{"compound": "AuNpN", "space_group": "#129", "method": "r2SCAN meta-GGA", "strain at the best match to diamond(001) that keeps its symmetry [%]": 8.8, "smallest cell that fits diamond(001) within 2% [Å²]": 32, "strain at the best simple match to diamond(001) that keeps its symmetry [%]": 8.8, "strain at the best simple match to diamond(001) [%]": 8.8}
{"compound": "HfTa2N", "space_group": "P4/nmm", "method": "r2SCAN meta-GGA", "strain at the best match to diamond(001) that keeps its symmetry [%]": 8.2, "smallest cell that fits diamond(001) within 2% [Å²]": 108, "strain at the best simple match to diamond(001) that keeps its symmetry [%]": 8.2, "strain at the best simple match to diamond(001) [%]": 8.2}